r²SCAN run on W at the Σ7 (0001) twist grain boundary in hcp Ru, one solute atom per 1.33 nm² (remark: only its sign was checked against measurements) finished: Rice-Wang change in cleavage work per impurity atom (negative when embrittling), impurity at its minimum-energy site on either cleaved surface = -0.25 eV, Δ(2γ_int), solute at its most stable site on either fracture surface = -0.03 J m⁻²
r²SCAN run on ruthenium at the coincidence-lattice interface of copper (111) with the nitrogen-terminated (111) face of TiN, one solute atom per 0.66 nm², matched at 4:3 surface cells, rotated by 30°, TiN strained by -2.4% and -2.4% (remark: this method missed its lab check; an idealized interface, with no sites tried inside the TiN; the two sides sheared, so it depends on the coverage) finished: effect of solute on work of separation, per solute atom, Rice-Wang (positive = cohesion-enhancing, negative = embrittling), Cu-side fracture surface carrying the solute = 0.23 eV, solute-induced change in work of separation, with the solute on the Cu side after fracture = 0.06 J m⁻²
RPBE run on O at the Σ9 (114)[1-10] symmetric tilt grain boundary in bcc Mo, one solute atom per 0.84 nm² (remark: only its sign in r2SCAN was checked against measurements) finished: Rice-Wang change in cleavage work per impurity atom (negative when embrittling), impurity at its minimum-energy site on either cleaved surface = -1.81 eV
r²SCAN run on Ni segregated at the Σ9 (221)[1-10] symmetric tilt grain boundary in fcc Ag, one solute atom per 0.76 nm² (remark: only its sign was checked against measurements) finished: Rice-Wang change in work of separation per solute atom, solute left in its as-cleaved position (negative if embrittling) = 0.37 eV, segregation-induced change in ideal work of fracture per unit area, solute staying at its as-cleaved site = 0.08 J m⁻²
RPBE run on nitrogen at the coincidence-lattice interface of iridium (111) with the titanium-terminated (111) face of TiN, one solute atom per 1.02 nm², matched at 16:13 surface cells, rotated by 13.9°, TiN strained by 0.8% and 0.8% (remark: the same calculation in r2SCAN missed its lab check; an idealized interface, with no sites tried inside the TiN; the conductor would break within itself first) finished: Δ(2γ_int) per solute atom in the Rice-Wang model, solute on the TiN fracture surface (negative = embrittling) = -2.88 eV
GGA-PBEsol run on B segregated at the Σ9 (221)[1-10] symmetric tilt grain boundary in fcc Cu, one solute atom per 0.77 nm² (remark: only its sign in r2SCAN was checked against measurements) finished: Rice-Wang change in work of separation per solute atom, solute left in its as-cleaved position (negative if embrittling) = 0.77 eV
GGA-PBEsol run on Cl at the Mo/TaN coincidence phase boundary, (110) plane of Mo against the Ta-terminated (0001) plane of WC-type TaN, one solute atom per 1.05 nm², matched at 15:14 surface cells, rotated by 0.4°, TaN strained by 1.4% and -0.7% (remark: the same calculation in r2SCAN missed its lab check; an idealized interface, with no sites tried inside the TaN) finished: Δ(2γ_int) per solute atom in the Rice-Wang model, solute on the TaN fracture surface (negative = embrittling) = -6.02 eV
GGA-PBEsol run on fcc Al Σ3(111)[1-10] symmetrical tilt grain boundary with Ti solute, one solute atom per 0.83 nm² (remark: only its sign in r2SCAN was checked against measurements; may depend on the cell's size) finished: Rice-Wang change in work of separation per solute atom, solute left in its as-cleaved position (negative if embrittling) = 0.56 eV
RPBE run on Mo at the Σ3 (112)[1-10] symmetric tilt grain boundary in fcc Rh, one solute atom per 0.71 nm² (remark: only its sign in r2SCAN was checked against measurements) finished: Rice-Wang change in cleavage work per impurity atom (negative when embrittling), impurity at its minimum-energy site on either cleaved surface = -0.25 eV
GGA-PBEsol run on Al-site Mo at the [1-10] symmetric tilt Σ3 (111) grain boundary in CsCl-type NiAl, one solute atom per 0.57 nm² (remark: not checked against measurements) finished: Rice-Wang change in cleavage work per impurity atom (negative when embrittling), impurity at its minimum-energy site on either cleaved surface = 0.03 eV
RPBE run on fcc Ir Σ3(112)[1-10] symmetrical tilt grain boundary with Th solute, one solute atom per 0.72 nm² (remark: only its sign in r2SCAN was checked against measurements) finished: Rice-Wang change in cleavage work per impurity atom (negative when embrittling), impurity at its minimum-energy site on either cleaved surface = -2.55 eV
RPBE run on interstitial F at the coincidence interface of C54 TiSi2(001) with Si-terminated 3C-SiC(111), one solute atom per 0.59 nm², matched at 3:7 surface cells, rotated by 10.7°, SiC strained by 1.6% and 1%, with a the shortest axis and c the longest (remark: the same calculation in r2SCAN missed its lab check; an idealized interface, with no sites tried inside the SiC) finished: Δ(2γ_int) per solute atom in the Rice-Wang model, solute on the TiSi2 fracture surface (negative = embrittling) = -2.35 eV
r²SCAN run on Sn_Co at the Σ11 (113)[1-10] symmetric tilt grain boundary in CaF2-type CoSi2, one solute atom per 0.94 nm² (remark: not checked against measurements; the host has moments that may be an artifact; the fracture surfaces are metastable) finished: Rice-Wang change in cleavage work per impurity atom (negative when embrittling), impurity at its minimum-energy site on either cleaved surface = -3.45 eV, Δ(2γ_int), solute at its most stable site on either fracture surface = -0.59 J m⁻², surface segregation energy from a substitutional site in bulk CoSi2, solute at its most stable site on either fracture surface (negative if bound) = -4.41 eV
r²SCAN run on Al at the coincidence interface of Ir(111) with Ta-terminated WC-type TaN(0001), one solute atom per 1.02 nm², matched at 16:13 surface cells, rotated by 13.9°, TaN strained by 2.7% and 2.7% (remark: this method missed its lab check; an idealized interface, with no sites tried inside the TaN; the host has moments that may be an artifact; the conductor would break within itself first) finished: effect of solute on work of separation, per solute atom, Rice-Wang (positive = cohesion-enhancing, negative = embrittling), Ir-side fracture surface carrying the solute = -0.44 eV, solute-induced change in work of separation, with the solute on the Ir side after fracture = -0.07 J m⁻²
RPBE run on Co solute at the coincidence interface between Ru(0001) and Ti(0001), one solute atom per 1.01 nm², matched at 16:13 surface cells, rotated by 13.9°, Ti strained by 2.2% and 2.2% (remark: the same calculation in r2SCAN missed its lab check; an idealized interface, with no sites tried inside the Ti; the conductor would break within itself first) finished: effect of solute on work of separation, per solute atom, Rice-Wang (positive = cohesion-enhancing, negative = embrittling), Ti-side fracture surface carrying the solute = 0.19 eV
r²SCAN run on B20 CoSi(001)/TiN(111) CSL heterointerface (N-terminated TiN) with interstitial C, one solute atom per 1.15 nm², matched at 6:15 surface cells, rotated by 0°, TiN strained by 1.5% and -2.4% (remark: this method missed its lab check; an idealized interface, with no sites tried inside the TiN; may not be fully relaxed; the host has moments that may be an artifact; the interface was relaxed in a higher electronic state) finished: Δ(2γ_int) per solute atom in the Rice-Wang model, solute on the CoSi fracture surface (negative = embrittling) = 1.20 eV, segregation-induced change in W_sep per unit area (solute staying on the CoSi fracture surface) = 0.17 J m⁻²
r²SCAN run on Ta at the Mo/TiN coincidence phase boundary, (110) plane of Mo against the N-terminated (111) plane of TiN, one solute atom per 0.98 nm², matched at 14:13 surface cells, rotated by 0.8°, TiN strained by 0.2% and -2.7% (remark: this method missed its lab check; an idealized interface, with no sites tried inside the TiN; the fracture surfaces are metastable) finished: effect of solute on work of separation, per solute atom, Rice-Wang (positive = cohesion-enhancing, negative = embrittling), Mo-side fracture surface carrying the solute = 0.58 eV, solute-induced change in work of separation, with the solute on the Mo side after fracture = 0.09 J m⁻²
RPBE run on substitutional Si at the Al site of the Σ5 (210)[001] symmetric tilt grain boundary in CsCl-type RuAl, one solute atom per 1.19 nm² (remark: not checked against measurements) finished: Rice-Wang change in work of separation per solute atom, solute left in its as-cleaved position (negative if embrittling) = 0.52 eV
GGA-PBEsol run on Al-site Si at the commensurate Al3Sc(111)/TiN(111) heterointerface, Ti-terminated on the TiN side, one solute atom per 0.87 nm², matched at 1:4 surface cells, rotated by 0°, TiN strained by -3.4% and -3.4% (remark: the same calculation in r2SCAN missed its lab check; an idealized interface, with no sites tried inside the TiN; the conductor would break within itself first) finished: Δ(2γ_int) per solute atom in the Rice-Wang model, solute on the TiN fracture surface (negative = embrittling) = 0.94 eV
r²SCAN run on N at the Mo(110)/β-Si3N4(0001) coincidence interface, one solute atom per 1.05 nm², matched at 15:2 surface cells, rotated by 19.5°, Si3N4 strained by 3.6% and 1.5% (remark: this method missed its lab check; an idealized interface, with no sites tried inside the Si3N4; the fracture surfaces are metastable) finished: effect of solute on work of separation, per solute atom, Rice-Wang (positive = cohesion-enhancing, negative = embrittling), Mo-side fracture surface carrying the solute = -0.61 eV, solute-induced change in work of separation, with the solute on the Mo side after fracture = -0.09 J m⁻²
r²SCAN run on N_i at the t-MoSi2(110)/3C-SiC(111) CSL interface (Si-terminated SiC), one solute atom per 0.71 nm², matched at 4:9 surface cells, rotated by 0.1°, SiC strained by -2% and -2.3% (remark: this method missed its lab check; an idealized interface, with no sites tried inside the SiC) finished: Δ(2γ_int) per solute atom in the Rice-Wang model, solute on the MoSi2 fracture surface (negative = embrittling) = 0.31 eV, segregation-induced change in W_sep per unit area (solute staying on the MoSi2 fracture surface) = 0.07 J m⁻²
RPBE run on interstitial H at the coincidence interface of Pnma NiSi(010) with Ta-terminated WC-type TaN(0001), one solute atom per 1.42 nm², matched at 5:19 surface cells, rotated by 7.4°, TaN strained by 3.5% and -3% (remark: the same calculation in r2SCAN missed its lab check; an idealized interface, with no sites tried inside the TaN; the conductor would break within itself first) finished: Δ(2γ_int) per solute atom in the Rice-Wang model, solute on the NiSi fracture surface (negative = embrittling) = -0.13 eV
GGA-PBEsol run on C at the coincidence interface of Ir(111) with β-Si3N4(0001), one solute atom per 1.60 nm², matched at 25:3 surface cells, rotated by 30°, Si3N4 strained by 3.2% and 3.2% (remark: the same calculation in r2SCAN missed its lab check; an idealized interface, with no sites tried inside the Si3N4) finished: effect of solute on work of separation, per solute atom, Rice-Wang (positive = cohesion-enhancing, negative = embrittling), Ir-side fracture surface carrying the solute = 0.35 eV
RPBE run on sulfur at the coincidence-lattice interface of rhodium (111) with the titanium-terminated (111) face of TiN, one solute atom per 1.00 nm², matched at 16:13 surface cells, rotated by 13.9°, TiN strained by -0.4% and -0.4% (remark: the same calculation in r2SCAN missed its lab check; an idealized interface, with no sites tried inside the TiN; the conductor would break within itself first) finished: effect of solute on work of separation, per solute atom, Rice-Wang (positive = cohesion-enhancing, negative = embrittling), Rh-side fracture surface carrying the solute = -2.66 eV